Relaxed structures from a DFT study of Pt on In's site in InAl7N8 (Cm)

They can include metastable forms and reference structures, such as a clean host or a free molecule. Learned potentials proposed many of the starting structures, and made any amorphous part.

A periodic cell (Al28In3N32Pt, charge +3), relaxed in HSE06:
64
Lattice="-5.0701 6.3149 5.4776 5.0701 6.3149 -5.4776 -5.1002 6.3149 -5.4806" pbc="T T T"
Al 0.018 11.068 -8.124
N -0.717 9.506 -7.451
Al -2.602 9.492 -7.305
Al -2.522 12.631 -7.286
N -0.589 12.631 -7.265
Al -2.602 15.769 -7.306
Pt 4.994 6.316 -5.465
Al -5.056 9.527 -5.496
In -0.019 9.483 -5.474
In -5.086 12.631 -5.465
N -2.981 12.631 -5.46
Al -5.056 15.734 -5.496
N -3.211 6.316 -5.44
Al -0.06 6.316 -5.442
N 1.911 6.316 -5.437
N -3.147 9.492 -5.447
N 2.106 9.454 -5.447
N -3.147 15.77 -5.447
N -0.715 7.78 -4.483
N -5.694 7.893 -4.534
Al 2.46 7.885 -4.512
Al -2.578 7.954 -4.479
N -5.74 10.909 -4.461
Al -2.539 11.075 -4.502
Al -2.539 14.186 -4.502
N -5.74 14.353 -4.461
N -5.694 17.369 -4.534
N -0.656 11.173 -4.411
N -3.174 4.714 -2.687
Al -0.03 4.774 -2.729
N 1.903 4.76 -2.717
N -3.174 7.918 -2.687
Al -0.03 7.858 -2.729
N 1.902 7.871 -2.717
Al -5.102 11.022 -2.712
N -3.175 11.046 -2.689
Al 0.041 10.991 -2.715
Al -5.103 14.239 -2.713
N -3.175 14.215 -2.689
Al -5.052 7.879 -2.646
N -5.787 9.441 -1.974
N -0.705 6.316 -1.938
Al -7.609 12.631 -1.875
Al -2.496 3.148 -1.801
N -0.572 3.172 -1.81
Al -2.583 6.316 -1.8
Al -2.496 9.484 -1.801
N -0.572 9.46 -1.81
N -5.702 12.631 -1.801
Al -2.691 12.631 -1.8
N -0.654 12.631 -1.792
N -3.133 6.316 0.048
In -5.089 9.464 0.004
N -2.964 9.493 0.03
Al -5.08 6.316 0.079
Al -2.523 4.728 0.958
Al -2.523 7.904 0.958
Al -7.648 10.992 0.998
Al -2.61 11.062 0.965
N -5.785 11.167 0.994
N -5.726 7.774 1.066
N -3.151 4.743 2.779
N -3.151 7.889 2.779
Al -5.029 7.956 2.762

A periodic cell (Al28In3N32Pt, charge +2, net moment 1 μB), relaxed in HSE06:
64
Lattice="-5.0701 6.3149 5.4776 5.0701 6.3149 -5.4776 -5.1002 6.3149 -5.4806" pbc="T T T"
Al 0.007 11.07 -8.142
N -0.722 9.499 -7.454
Al -2.61 9.486 -7.314
Al -2.522 12.63 -7.294
N -0.595 12.63 -7.263
Al -2.61 15.773 -7.314
N -3.206 6.315 -5.475
Al -0.047 6.315 -5.455
N 1.947 6.315 -5.46
N 2.115 9.447 -5.459
Al -5.076 9.483 -5.483
N -3.158 9.479 -5.458
In -0.01 9.464 -5.487
In -5.087 12.63 -5.474
N -2.983 12.63 -5.468
Al -5.076 15.777 -5.483
N -3.158 15.781 -5.458
Al -0.018 12.63 -5.417
N -0.716 7.771 -4.49
N -5.694 7.889 -4.475
Al -2.594 7.924 -4.502
Al 2.503 7.882 -4.511
N -5.74 10.907 -4.475
Al -2.541 11.061 -4.523
N -0.658 11.155 -4.453
Al -2.541 14.198 -4.523
N -5.74 14.353 -4.475
N -5.694 17.37 -4.475
N -3.174 4.715 -2.694
Al -0.034 4.767 -2.735
N 1.895 4.76 -2.724
Al -5.063 7.875 -2.665
N -3.174 7.915 -2.694
Al -0.034 7.863 -2.735
N 1.895 7.87 -2.723
Al -5.107 11.021 -2.726
N -3.181 11.042 -2.71
Al 0.03 11.013 -2.743
Al -5.107 14.238 -2.726
N -3.181 14.218 -2.71
N -5.792 9.446 -1.977
N -0.707 6.315 -1.946
Al -7.623 12.63 -1.872
N -0.656 12.63 -1.939
Al -2.496 3.146 -1.817
N -0.574 3.158 -1.82
Al -2.587 6.315 -1.811
Al -2.496 9.484 -1.817
N -0.574 9.472 -1.819
N -5.702 12.63 -1.812
Al -2.644 12.63 -1.841
Pt -0.108 12.63 -0.06
N -3.135 6.315 0.037
In -5.08 9.48 -0.01
N -2.955 9.498 0.019
Al -2.521 4.725 0.945
Al -2.522 7.905 0.945
N -5.728 7.79 1.024
Al -7.664 11.02 0.975
Al -2.567 11.063 0.966
N -5.786 11.174 0.988
Al -5.04 7.931 2.734
N -3.153 4.74 2.757
N -3.153 7.89 2.757

A periodic cell (Al28In3N32Pt, charge +1, net moment 2 μB), relaxed in HSE06 with forces of up to 0.17 eV/Å left:
64
Lattice="-5.0701 6.3149 5.4776 5.0701 6.3149 -5.4776 -5.1002 6.3149 -5.4806" pbc="T T T"
Al -0.012 11.049 -8.178
N -0.726 9.483 -7.443
Al -2.613 9.481 -7.311
Al -2.52 12.63 -7.304
N -0.595 12.63 -7.289
Al -2.614 15.779 -7.311
N -3.151 6.316 -5.461
N 1.96 6.315 -5.453
Al -5.096 9.489 -5.469
N -3.162 9.48 -5.458
In -0.009 9.468 -5.484
N 2.108 9.463 -5.465
In -5.086 12.63 -5.482
N -2.979 12.63 -5.474
Al -5.096 15.771 -5.469
N -3.162 15.78 -5.458
Al -0.025 6.315 -5.443
Al -0.03 12.629 -5.43
N -0.706 7.773 -4.486
Al -2.586 7.921 -4.508
Al 2.538 7.898 -4.521
N -5.701 7.984 -4.481
N -5.748 10.934 -4.47
Al -2.545 11.059 -4.524
N -0.664 11.157 -4.457
Al -2.545 14.2 -4.524
N -5.748 14.325 -4.47
N -5.702 17.275 -4.481
N -3.182 4.718 -2.702
Al -0.028 4.763 -2.736
N 1.9 4.756 -2.728
Al -5.082 7.896 -2.7
N -3.182 7.911 -2.702
Al -0.028 7.867 -2.736
N 1.901 7.874 -2.728
Al -5.108 11.03 -2.724
N -3.182 11.04 -2.709
Al 0.005 11.036 -2.724
Al -5.108 14.229 -2.724
N -3.181 14.219 -2.709
N -0.709 6.315 -1.955
N -5.796 9.462 -1.966
Al -7.616 12.63 -1.853
N -0.671 12.629 -1.945
Al -2.5 3.154 -1.821
N -0.578 3.165 -1.822
Al -2.594 6.315 -1.815
Al -2.5 9.475 -1.821
N -0.579 9.464 -1.822
N -5.694 12.63 -1.799
Al -2.616 12.629 -1.835
N -3.148 6.315 0.032
In -5.079 9.477 -0.006
N -2.963 9.482 0.013
Pt -0.041 12.631 -0.027
Al -2.528 4.733 0.952
N -5.734 7.787 1.02
Al -2.528 7.897 0.952
Al -7.656 11.024 0.969
Al -2.532 11.046 0.957
N -5.776 11.172 0.991
N -3.164 4.748 2.766
Al -5.065 7.907 2.753
N -3.164 7.882 2.766

A periodic cell (Al28In3N32Pt, net moment 3 μB), relaxed in HSE06 with forces of up to 0.14 eV/Å left:
64
Lattice="-5.0701 6.3149 5.4776 5.0701 6.3149 -5.4776 -5.1002 6.3149 -5.4806" pbc="T T T"
Al -0.027 11.051 -8.205
N -0.73 9.482 -7.443
Al -2.619 9.477 -7.31
Al -2.518 12.63 -7.302
N -0.595 12.63 -7.286
Al -2.619 15.782 -7.31
N -2.954 6.315 -5.467
N 1.895 6.315 -5.451
Al -5.111 9.458 -5.457
N -3.164 9.474 -5.454
In -0.006 9.477 -5.487
N 2.102 9.468 -5.47
In -5.091 12.63 -5.481
N -2.983 12.63 -5.47
Al -5.111 15.802 -5.457
N -3.164 15.786 -5.454
Al -0.053 6.315 -5.441
Al -0.034 12.63 -5.43
N -0.674 7.793 -4.47
Al -2.556 7.901 -4.52
Al 2.533 7.88 -4.534
N -5.749 7.977 -4.48
N -5.751 10.931 -4.475
Al -2.549 11.054 -4.52
N -0.667 11.16 -4.456
Al -2.549 14.205 -4.52
N -5.751 14.328 -4.475
N -5.749 17.283 -4.48
N -3.186 4.719 -2.712
Al -0.019 4.756 -2.727
N 1.901 4.757 -2.719
Al -5.097 7.893 -2.727
N -3.186 7.91 -2.712
Al -0.019 7.874 -2.727
N 1.901 7.873 -2.718
Al -5.106 11.028 -2.728
N -3.189 11.033 -2.711
Al -0.014 11.062 -2.706
Al -5.106 14.231 -2.728
N -3.189 14.226 -2.711
N -0.713 6.315 -1.955
N -5.8 9.462 -1.966
N -0.728 12.63 -1.942
Al -2.504 3.157 -1.824
N -0.582 3.162 -1.818
Al -2.602 6.315 -1.825
Al -2.504 9.473 -1.824
N -0.582 9.468 -1.818
Al -7.594 12.63 -1.835
N -5.672 12.63 -1.823
Al -2.625 12.63 -1.814
N -3.149 6.315 0.029
In -5.076 9.467 -0.009
N -2.968 9.477 0.007
Pt -10.103 12.63 -0.04
Al -2.538 11.065 0.943
Al -2.532 4.73 0.955
N -5.737 7.785 1.021
Al -2.532 7.9 0.955
Al -7.626 11.044 0.957
N -5.744 11.152 1.008
N -3.171 4.752 2.766
Al -5.084 7.883 2.772
N -3.171 7.878 2.766

A periodic cell (Al28In3N32Pt, charge -1, net moment 2 μB), relaxed in HSE06 with forces of up to 0.17 eV/Å left:
64
Lattice="-5.0701 6.3149 5.4776 5.0701 6.3149 -5.4776 -5.1002 6.3149 -5.4806" pbc="T T T"
Al -0.037 11.065 -8.245
N -0.724 9.489 -7.448
Al -2.614 9.476 -7.312
Al -2.51 12.63 -7.301
N -0.588 12.63 -7.277
Al -2.614 15.783 -7.312
N 1.843 6.315 -5.453
N -3.155 9.475 -5.452
In 0.001 9.495 -5.489
N 2.102 9.469 -5.477
In -5.089 12.63 -5.478
N -2.98 12.63 -5.467
N -3.155 15.785 -5.452
Al -0.116 6.315 -5.442
Al -5.118 9.409 -5.449
Al -0.027 12.629 -5.423
Al -5.118 15.85 -5.449
N -5.786 7.938 -4.498
Al -2.527 7.905 -4.52
Al 2.529 7.857 -4.549
N -5.742 10.919 -4.485
Al -2.542 11.055 -4.515
Al -2.542 14.204 -4.515
N -5.742 14.341 -4.485
N -5.786 17.321 -4.498
N -0.643 7.824 -4.45
N -0.661 11.168 -4.44
Al -5.107 7.879 -2.768
N -3.182 4.719 -2.715
Al -0.003 4.746 -2.715
N 1.908 4.759 -2.709
N -3.182 7.911 -2.715
Al -0.003 7.884 -2.715
N 1.908 7.871 -2.709
Al -5.094 11.021 -2.738
N -3.185 11.027 -2.713
Al -0.023 11.094 -2.665
Al -5.094 14.239 -2.738
N -3.184 14.232 -2.713
N -0.708 6.315 -1.955
N -5.794 9.456 -1.971
Al -7.567 12.63 -1.857
N -5.643 12.63 -1.867
N -0.756 12.63 -1.887
Al -2.498 3.156 -1.825
N -0.578 3.158 -1.812
Al -2.6 6.315 -1.832
Al -2.498 9.474 -1.825
N -0.578 9.471 -1.811
Al -2.62 12.63 -1.79
N -3.139 6.315 0.028
In -5.07 9.449 -0.011
N -2.968 9.476 0.001
Pt -9.841 12.63 -0.017
N -7.777 12.63 -0.007
Al -2.541 11.087 0.929
Al -2.524 4.72 0.951
N -5.73 7.776 1.037
Al -2.524 7.91 0.951
Al -7.597 11.039 0.957
N -5.713 11.12 1.028
N -3.164 4.751 2.756
Al -5.093 7.85 2.813
N -3.164 7.879 2.756

A periodic cell (Al28In3N32Pt, charge -2, net moment 1 μB), relaxed in HSE06 with forces of up to 0.17 eV/Å left:
64
Lattice="-5.0701 6.3149 5.4776 5.0701 6.3149 -5.4776 -5.1002 6.3149 -5.4806" pbc="T T T"
Al -0.022 11.089 -8.258
N -0.721 9.491 -7.453
Al -2.612 9.475 -7.315
Al -2.515 12.63 -7.296
N -0.598 12.63 -7.26
Al -2.612 15.784 -7.315
Al -0.164 6.315 -5.457
N 1.825 6.315 -5.466
N -3.159 9.476 -5.452
In -0.007 9.478 -5.496
N 2.096 9.456 -5.477
In -5.086 12.63 -5.474
N -2.979 12.63 -5.46
N -3.159 15.783 -5.452
Al -5.123 9.38 -5.447
Al -0.029 12.63 -5.421
Al -5.123 15.88 -5.447
Pt -4.662 6.315 -5.224
Al 2.513 7.847 -4.544
Al -2.566 7.877 -4.524
N -5.823 7.952 -4.469
N -5.74 10.912 -4.498
Al -2.534 11.05 -4.514
N -0.654 11.154 -4.461
Al -2.534 14.209 -4.514
N -5.74 14.348 -4.498
N -5.823 17.308 -4.469
N -0.661 7.823 -4.442
Al -5.092 7.856 -2.78
N -3.164 4.706 -2.684
Al -0.017 4.742 -2.711
N 1.892 4.761 -2.7
N -3.164 7.924 -2.683
Al -0.017 7.887 -2.711
N 1.892 7.869 -2.7
Al -5.088 11.013 -2.75
N -3.182 11.023 -2.718
Al -0.024 11.114 -2.671
Al -5.088 14.246 -2.75
N -3.182 14.237 -2.718
N -5.791 9.453 -1.975
N -0.743 12.63 -1.964
N -0.709 6.315 -1.947
Al -7.566 12.63 -1.906
N -5.635 12.63 -1.906
Al -2.49 3.147 -1.82
N -0.574 3.148 -1.81
Al -2.599 6.315 -1.823
Al -2.49 9.483 -1.82
N -0.574 9.481 -1.81
Al -2.573 12.63 -1.802
N -7.71 12.63 -0.091
N -3.136 6.315 0.033
In -5.077 9.466 -0.018
N -2.974 9.488 0.001
Al -2.523 4.708 0.941
Al -2.523 7.922 0.941
Al -2.557 11.097 0.933
N -5.724 7.791 1.017
Al -7.636 11.068 0.954
N -5.731 11.121 1.036
N -3.16 4.742 2.736
N -3.16 7.888 2.736
Al -5.094 7.831 2.806

A periodic cell (Al28In3N32Pt, charge -3), relaxed in HSE06 with forces of up to 0.14 eV/Å left:
64
Lattice="-5.0701 6.3149 5.4776 5.0701 6.3149 -5.4776 -5.1002 6.3149 -5.4806" pbc="T T T"
Al -0.043 11.069 -8.242
N -0.727 9.502 -7.417
Al -2.609 9.491 -7.319
Al -2.5 12.64 -7.296
N -0.585 12.64 -7.258
Al -2.609 15.789 -7.319
Al -5.11 9.372 -5.452
N -3.141 9.493 -5.452
In 0.009 9.495 -5.469
N 2.107 9.458 -5.494
In -5.068 12.64 -5.482
N -2.961 12.639 -5.46
N -3.141 15.785 -5.452
Al -5.109 15.908 -5.453
N -2.744 6.325 -5.368
Al -0.167 6.324 -5.434
N 1.811 6.325 -5.442
Al -0.027 12.64 -5.4
Al 2.581 7.86 -4.551
Al -2.56 7.91 -4.505
N -5.731 10.93 -4.517
Al -2.527 11.065 -4.497
Al -2.527 14.214 -4.496
N -5.732 14.349 -4.517
N -0.661 7.836 -4.434
N -5.77 7.996 -4.444
N -0.642 11.163 -4.432
N -5.771 17.283 -4.445
Al -5.114 7.895 -2.763
N -3.188 4.724 -2.693
Al -0.005 4.753 -2.712
N 1.906 4.78 -2.705
N -3.188 7.924 -2.692
Al -0.006 7.897 -2.712
N 1.905 7.869 -2.704
Al -5.162 11.028 -2.744
N -3.26 11.016 -2.73
Al -5.162 14.251 -2.744
N -3.26 14.264 -2.729
Al 0.005 11.147 -2.593
N -0.98 12.64 -2.087
N -0.708 6.325 -1.953
N -5.798 9.463 -1.939
N -5.701 12.64 -1.854
Al -2.505 3.15 -1.834
N -0.588 3.178 -1.818
Al -2.602 6.324 -1.833
Al -2.506 9.5 -1.835
N -0.589 9.471 -1.818
Al -7.729 12.64 -1.789
Al -2.749 12.64 -1.812
N -3.133 6.325 0.02
In -5.06 9.47 0.009
N -2.963 9.506 -0.017
Al -2.504 4.713 0.924
Al -2.504 7.937 0.925
Al -2.489 11.105 0.926
N -5.712 7.801 1.045
Al -7.63 11.054 0.972
N -5.731 11.128 1.044
N -3.121 4.712 2.693
N -3.121 7.939 2.694
Al -5.065 7.817 2.885
Pt -4.736 6.325 4.993

A periodic cell (Al28In3N32Pt, charge +1), relaxed in HSE06 with forces of up to 0.23 eV/Å left:
64
Lattice="-5.0701 6.3149 5.4776 5.0701 6.3149 -5.4776 -5.1002 6.3149 -5.4806" pbc="T T T"
Al -0.001 11.072 -8.137
N -0.724 9.491 -7.441
Al -2.613 9.482 -7.306
Al -2.522 12.63 -7.286
Al -2.613 15.777 -7.306
N -0.598 12.63 -7.245
N 1.994 6.315 -5.471
Al -5.097 9.433 -5.453
In 0 9.444 -5.484
N 2.124 9.441 -5.458
N -3.17 9.464 -5.455
In -5.086 12.63 -5.464
N -2.982 12.63 -5.458
Al -5.097 15.827 -5.452
N -3.169 15.796 -5.455
Al -0.029 6.315 -5.449
Al -0.025 12.629 -5.414
N -0.721 7.76 -4.482
Al -2.616 7.891 -4.516
Al 2.549 7.883 -4.494
N -5.741 10.903 -4.474
Al -2.543 11.045 -4.53
N -0.66 11.134 -4.479
Al -2.543 14.214 -4.53
N -5.74 14.356 -4.474
N -5.69 7.871 -4.418
N -5.689 17.388 -4.417
Al 0.029 11.021 -2.76
N -3.172 4.722 -2.689
Al -0.037 4.764 -2.726
N 1.89 4.76 -2.714
Al -5.072 7.872 -2.66
N -3.173 7.908 -2.689
Al -0.038 7.866 -2.726
N 1.89 7.87 -2.714
Al -5.108 11.02 -2.726
N -3.183 11.033 -2.716
Al -5.108 14.24 -2.726
N -3.183 14.226 -2.716
N -0.652 12.629 -2.063
N -5.794 9.454 -1.964
N -0.706 6.315 -1.937
Al -7.627 12.63 -1.857
Al -2.615 12.629 -1.877
N -0.573 3.15 -1.815
Al -2.493 3.15 -1.819
Al -2.586 6.315 -1.803
Al -2.492 9.479 -1.819
N -0.573 9.48 -1.814
N -5.691 12.63 -1.808
Pt -0.179 12.63 -0.161
N -3.137 6.315 0.044
In -5.07 9.501 -0.007
N -2.946 9.503 0.02
N -8.289 12.63 -0.032
Al -2.519 4.722 0.947
Al -2.518 7.908 0.947
N -5.73 7.81 0.999
Al -7.686 11.054 0.961
Al -2.52 11.061 0.984
N -5.79 11.185 0.996
Al -5.041 7.924 2.718
N -3.148 4.738 2.752
N -3.149 7.892 2.753

A periodic cell (Al28In3N32Pt, charge +1), relaxed in HSE06 with forces of up to 0.15 eV/Å left:
64
Lattice="-5.0701 6.3149 5.4776 5.0701 6.3149 -5.4776 -5.1002 6.3149 -5.4806" pbc="T T T"
Al -0.003 11.066 -8.148
N -0.722 9.489 -7.439
Al -2.613 9.483 -7.31
Al -2.518 12.63 -7.292
N -0.593 12.63 -7.252
Al -2.613 15.776 -7.31
Al -0.039 6.315 -5.453
N 1.981 6.315 -5.464
N 2.116 9.447 -5.459
Al -5.093 9.457 -5.461
N -3.164 9.475 -5.458
In -0.004 9.452 -5.482
In -5.083 12.63 -5.472
N -2.98 12.63 -5.464
Al -5.093 15.802 -5.461
N -3.164 15.784 -5.458
Al -0.026 12.63 -5.416
N -0.718 7.765 -4.484
Al -2.612 7.905 -4.516
Al 2.546 7.887 -4.501
N -5.741 10.918 -4.477
Al -2.542 11.051 -4.527
N -0.659 11.142 -4.466
Al -2.542 14.208 -4.527
N -5.741 14.341 -4.476
N -5.702 7.929 -4.427
N -5.702 17.331 -4.427
N -3.174 4.719 -2.691
Al -0.036 4.765 -2.729
N 1.891 4.761 -2.719
Al -5.074 7.878 -2.671
N -3.174 7.911 -2.691
Al -0.036 7.865 -2.729
N 1.891 7.869 -2.719
Al -5.11 11.022 -2.728
N -3.183 11.037 -2.714
Al 0.025 11.025 -2.744
Al -5.11 14.237 -2.727
N -3.183 14.222 -2.714
N -5.792 9.455 -1.962
N -0.656 12.63 -2.033
N -0.709 6.315 -1.941
Al -7.629 12.63 -1.859
Al -2.617 12.63 -1.862
Al -2.495 3.149 -1.818
N -0.576 3.156 -1.818
Al -2.589 6.315 -1.808
Al -2.494 9.48 -1.818
N -0.576 9.474 -1.818
N -5.695 12.63 -1.811
Pt -0.131 12.63 -0.125
N -3.138 6.315 0.04
In -5.074 9.493 -0.004
N -2.954 9.497 0.019
N -8.262 12.63 -0.021
Al -2.519 4.725 0.948
Al -2.519 7.905 0.948
N -5.729 7.802 1.011
Al -7.682 11.039 0.962
Al -2.524 11.057 0.977
N -5.788 11.18 0.994
Al -5.045 7.919 2.733
N -3.151 4.738 2.752
N -3.151 7.892 2.752

A periodic cell (Al28In3N32Pt, charge +3), relaxed in DD-RSH-CAM with forces of up to 0.11 eV/Å left:
64
Lattice="-5.0701 6.3149 5.4776 5.0701 6.3149 -5.4776 -5.1002 6.3149 -5.4806" pbc="T T T"
Al 0.019 11.069 -8.122
N -0.717 9.508 -7.455
Al -2.6 9.493 -7.308
Al -2.52 12.631 -7.287
N -0.587 12.631 -7.262
Al -2.6 15.768 -7.308
Pt 5.002 6.316 -5.462
Al -5.055 9.527 -5.498
In -0.023 9.483 -5.473
In -5.087 12.631 -5.464
N -2.979 12.631 -5.462
Al -5.055 15.734 -5.498
N -3.21 6.316 -5.44
Al -0.069 6.316 -5.443
N 1.904 6.316 -5.437
N -3.146 9.493 -5.447
N 2.105 9.451 -5.446
N -3.146 15.768 -5.447
N -0.718 7.778 -4.482
N -5.693 7.888 -4.535
Al 2.458 7.882 -4.515
Al -2.578 7.957 -4.477
N -5.739 10.905 -4.461
Al -2.537 11.079 -4.5
Al -2.537 14.182 -4.5
N -5.739 14.357 -4.461
N -5.693 17.374 -4.535
N -0.655 11.175 -4.407
N -3.174 4.713 -2.686
Al -0.031 4.777 -2.73
N 1.903 4.76 -2.719
N -3.174 7.919 -2.686
Al -0.031 7.855 -2.73
N 1.902 7.871 -2.719
Al -5.104 11.019 -2.715
N -3.176 11.048 -2.689
Al 0.042 10.989 -2.714
Al -5.104 14.242 -2.715
N -3.176 14.214 -2.689
Al -5.051 7.877 -2.645
N -5.787 9.438 -1.977
N -0.705 6.316 -1.94
Al -7.611 12.631 -1.88
Al -2.496 3.146 -1.799
N -0.572 3.173 -1.81
Al -2.581 6.316 -1.801
Al -2.496 9.486 -1.799
N -0.572 9.459 -1.81
N -5.706 12.631 -1.805
Al -2.693 12.631 -1.796
N -0.65 12.631 -1.785
N -3.129 6.316 0.048
In -5.093 9.464 0.004
N -2.965 9.496 0.031
Al -5.079 6.316 0.085
Al -2.52 4.723 0.956
Al -2.52 7.909 0.956
Al -7.648 10.989 1.001
Al -2.612 11.065 0.963
N -5.788 11.168 0.995
N -5.726 7.772 1.07
N -3.151 4.741 2.777
N -3.152 7.891 2.777
Al -5.028 7.958 2.764

A periodic cell (Al28In3N32Pt, charge +2, net moment 1 μB), relaxed in DD-RSH-CAM:
64
Lattice="-5.0701 6.3149 5.4776 5.0701 6.3149 -5.4776 -5.1002 6.3149 -5.4806" pbc="T T T"
Al 0.008 11.07 -8.143
N -0.722 9.501 -7.459
Al -2.609 9.486 -7.317
Al -2.52 12.63 -7.295
N -0.593 12.63 -7.264
Al -2.609 15.773 -7.317
N -3.204 6.315 -5.467
Al -0.053 6.315 -5.454
N 1.943 6.315 -5.459
N 2.114 9.446 -5.458
Al -5.075 9.486 -5.486
N -3.156 9.48 -5.458
In -0.013 9.466 -5.488
In -5.089 12.63 -5.474
N -2.982 12.63 -5.469
Al -5.075 15.774 -5.486
N -3.156 15.78 -5.458
Al -0.018 12.63 -5.414
N -0.717 7.771 -4.489
N -5.692 7.889 -4.479
Al -2.592 7.928 -4.498
Al 2.501 7.881 -4.515
N -5.741 10.903 -4.476
Al -2.539 11.065 -4.521
N -0.658 11.157 -4.451
Al -2.539 14.195 -4.521
N -5.741 14.356 -4.476
N -5.691 17.371 -4.479
N -3.174 4.714 -2.693
Al -0.034 4.769 -2.737
N 1.897 4.76 -2.726
Al -5.062 7.874 -2.665
N -3.174 7.916 -2.693
Al -0.034 7.861 -2.737
N 1.897 7.87 -2.726
Al -5.109 11.019 -2.728
N -3.183 11.044 -2.71
Al 0.027 11.016 -2.741
Al -5.109 14.241 -2.728
N -3.183 14.216 -2.71
N -5.792 9.444 -1.981
N -0.707 6.315 -1.949
Al -7.627 12.63 -1.873
N -0.66 12.63 -1.937
Al -2.496 3.143 -1.815
N -0.574 3.159 -1.821
Al -2.585 6.315 -1.812
Al -2.496 9.486 -1.815
N -0.574 9.471 -1.821
N -5.707 12.63 -1.814
Al -2.643 12.63 -1.839
N -3.132 6.315 0.037
In -5.083 9.479 -0.011
N -2.956 9.499 0.02
Pt -0.096 12.63 -0.043
Al -2.52 4.722 0.945
Al -2.52 7.908 0.945
N -5.728 7.787 1.027
Al -7.662 11.017 0.98
Al -2.569 11.064 0.963
N -5.787 11.174 0.988
Al -5.043 7.928 2.736
N -3.155 4.74 2.757
N -3.155 7.89 2.757

A periodic cell (Al28In3N32Pt, charge +1, net moment 2 μB), relaxed in DD-RSH-CAM:
64
Lattice="-5.0701 6.3149 5.4776 5.0701 6.3149 -5.4776 -5.1002 6.3149 -5.4806" pbc="T T T"
Al -0.012 11.051 -8.178
N -0.725 9.486 -7.445
Al -2.612 9.482 -7.314
Al -2.518 12.63 -7.305
N -0.594 12.63 -7.282
Al -2.612 15.777 -7.314
N -3.151 6.315 -5.463
N 1.949 6.315 -5.452
Al -5.093 9.484 -5.47
N -3.157 9.486 -5.458
In -0.012 9.469 -5.482
N 2.107 9.458 -5.463
In -5.086 12.63 -5.485
N -2.978 12.63 -5.475
Al -5.093 15.775 -5.47
N -3.157 15.773 -5.458
Al -0.038 6.315 -5.448
Al -0.026 12.63 -5.423
N -0.711 7.771 -4.487
Al -2.59 7.924 -4.507
Al 2.539 7.894 -4.521
N -5.703 7.99 -4.476
N -5.745 10.93 -4.474
Al -2.539 11.064 -4.522
N -0.659 11.159 -4.451
Al -2.539 14.196 -4.522
N -5.745 14.329 -4.474
N -5.704 17.269 -4.476
N -3.181 4.713 -2.7
Al -0.031 4.764 -2.738
N 1.898 4.757 -2.729
Al -5.082 7.893 -2.7
N -3.181 7.916 -2.7
Al -0.031 7.865 -2.738
N 1.898 7.873 -2.729
Al -5.11 11.026 -2.727
N -3.184 11.044 -2.709
Al 0.007 11.04 -2.718
Al -5.11 14.233 -2.727
N -3.184 14.215 -2.709
N -0.712 6.315 -1.958
N -5.795 9.459 -1.967
Al -7.625 12.63 -1.859
N -0.67 12.629 -1.943
Al -2.499 3.149 -1.818
N -0.579 3.167 -1.823
Al -2.596 6.315 -1.821
Al -2.499 9.48 -1.818
N -0.579 9.463 -1.823
N -5.702 12.63 -1.807
Al -2.614 12.63 -1.83
N -3.141 6.315 0.031
In -5.083 9.476 -0.005
N -2.964 9.487 0.014
Pt -0.035 12.631 -0.017
Al -2.523 4.728 0.948
Al -2.524 7.902 0.948
N -5.729 7.785 1.027
Al -7.66 11.021 0.97
Al -2.531 11.05 0.956
N -5.781 11.173 0.991
N -3.161 4.743 2.76
Al -5.063 7.904 2.759
N -3.161 7.886 2.76

A periodic cell (Al28In3N32Pt, net moment 3 μB), relaxed in DD-RSH-CAM:
64
Lattice="-5.0701 6.3149 5.4776 5.0701 6.3149 -5.4776 -5.1002 6.3149 -5.4806" pbc="T T T"
Al -0.028 11.051 -8.205
N -0.729 9.483 -7.444
Al -2.618 9.477 -7.311
Al -2.518 12.63 -7.302
N -0.596 12.63 -7.282
Al -2.618 15.782 -7.311
N -2.961 6.315 -5.469
N 1.892 6.315 -5.451
Al -5.109 9.457 -5.456
N -3.16 9.478 -5.453
In -0.008 9.476 -5.485
N 2.103 9.465 -5.47
In -5.092 12.63 -5.484
N -2.982 12.63 -5.47
Al -5.109 15.803 -5.456
N -3.16 15.781 -5.453
Al -0.058 6.315 -5.443
Al -0.031 12.63 -5.426
N -0.679 7.79 -4.47
Al -2.56 7.897 -4.522
Al 2.534 7.879 -4.532
N -5.751 7.986 -4.475
N -5.748 10.929 -4.476
Al -2.543 11.058 -4.519
N -0.663 11.161 -4.453
Al -2.543 14.202 -4.519
N -5.748 14.33 -4.476
N -5.751 17.273 -4.475
N -3.186 4.717 -2.711
Al -0.022 4.757 -2.73
N 1.898 4.757 -2.717
Al -5.098 7.893 -2.727
N -3.186 7.912 -2.711
Al -0.022 7.873 -2.73
N 1.898 7.873 -2.717
Al -5.107 11.026 -2.73
N -3.189 11.035 -2.712
Al -0.011 11.065 -2.704
Al -5.107 14.233 -2.729
N -3.189 14.225 -2.712
N -0.715 6.315 -1.958
N -5.799 9.462 -1.966
N -0.726 12.63 -1.946
Al -2.503 3.156 -1.823
N -0.582 3.163 -1.819
Al -2.604 6.315 -1.828
Al -2.502 9.474 -1.823
N -0.582 9.467 -1.818
Al -7.599 12.63 -1.833
N -5.677 12.63 -1.827
Al -2.621 12.63 -1.814
N -3.144 6.315 0.029
In -5.078 9.468 -0.008
N -2.967 9.48 0.008
Pt -10.123 12.63 -0.028
Al -2.536 11.066 0.946
Al -2.527 4.727 0.952
N -5.733 7.784 1.025
Al -2.527 7.903 0.952
Al -7.63 11.047 0.955
N -5.749 11.154 1.007
N -3.168 4.75 2.761
Al -5.081 7.88 2.773
N -3.168 7.88 2.761
